Simulation summary

adsorbate-free amorphous HfO2, reaction HfCp(NMe2)3 → Hf(C5H5)(NMe2)2* + NMe2* (HfCp(NMe2)3 = (cyclopentadienyl)tris(dimethylamido)hafnium), supercell area of 1.19 nm² by r²SCAN+rVV10 (remark: one patch of a glass that a learned potential made) -> Bader charge of the reacting O atom at the transition state -1.35 e, Bader charge of the reacting N atom at the transition state -1.26 e